r²SCAN+rVV10 gives GaVSe3 (P21/m) a band centre from the valence band top (filled shells, Se 4p) of -2.87 eV.

r²SCAN+rVV10 gives Cs2Sn2Se2S (C2/m) a band centre from the valence band top (filled shells, Se 4p) of -2.80 eV, an electrons per atom (filled shells, S 3p) of 4.9 and a band centre from the valence band top (filled shells, S 3p) of -2.79 eV.

r²SCAN gives BiAg3Sb2S6 (P-1) a band centre from the valence band top (filled shells, Sb 5s) of -8.62 eV, an electrons per atom (filled shells, Sb 5p) of 2.5, an electrons per atom (filled shells, S 3p) of 4.7 and a band centre from the valence band top (filled shells, S 3p) of -3.02 eV.

r²SCAN+rVV10 predicts that GaPoCl (Pnnm) has a band centre from the valence band top (filled shells, Cl 3p) of -2.95 eV.

r²SCAN+rVV10 predicts that In3SrK3I8 (R-3m) has a band centre from the valence band top (filled shells, I 5p) of -1.83 eV.

r²SCAN+rVV10 gives TiCuPSe5 (P-1) a band centre from the valence band top (filled shells, Se 4p) of -3.12 eV.

r²SCAN+rVV10 predicts that CH6BeCl3P (Pc) has a band centre from the valence band top (filled shells, Cl 3p) of -1.09 eV.

r²SCAN+rVV10 gives Sn2InMnS5 (P21) a band centre from the valence band top (filled shells, Sn 5s) of -6.11 eV, an electrons per atom (filled shells, Sn 5p) of 1.8, an electrons per atom (filled shells, S 3p) of 4.6 and a band centre from the valence band top (filled shells, S 3p) of -3.16 eV.

r²SCAN+rVV10 predicts that CuBiNaBr5 (C2/c) has a band centre from the valence band top (filled shells, Br 4p) of -3.13 eV.

r²SCAN+rVV10 gives BiNaTe2 (R-3m) a band centre from the valence band top (filled shells, Te 5p) of -1.60 eV.

r²SCAN+rVV10 gives RbGdSe2 (R-3m) a band centre from the valence band top (filled shells, Se 4p) of -1.42 eV.

r²SCAN+rVV10 predicts that In2TlKI4 (P2/m) has a band centre from the valence band top (filled shells, In 5s) of -3.03 eV, an electrons per atom (filled shells, In 5p) of 1.0, an electrons per atom (filled shells, I 5p) of 5.3 and a band centre from the valence band top (filled shells, I 5p) of -2.33 eV.